Calculated properties

crystal & space group & system & functional & defect formation enthalpy ΔH_f [eV] \\
\hline
Y4As3Te & P6_3/mmc & neutral arsenic vacancy (site 1 of 2), pure-element reservoirs, 48-atom supercell & r2SCAN & 4.16 \\